compound  symmetry  case  functional  result
Mg3Ag7Ga2  I4/mmm  neutral Mg vacancy (14-fold site), 24-atom cell  PBEsol  density of states within about 0.4 eV of the Fermi level 0.289 states/eV per atom
TaPt2Pd  Pmmn  (100) surface, 13.6 Å film  r2SCAN  work function 4.98 eV